PET-OMat-S (machine-learned potential) gives Ca2LaAg2Ge2 (R-3m) an elastic constant C44 of 32.64 GPa, a Poisson's ratio (Hill average) of 0.212, a longitudinal speed of sound in a polycrystal of 3.864 km/s, a transverse speed of sound in a polycrystal of 2.335 km/s and an elastic Debye temperature of 263.0 K. HISS predicts that a tellurium dopant on a sulfur site (Te_{S}) in a sheet of InBiS (1 in 12) has an ionization potential of 5.36 eV.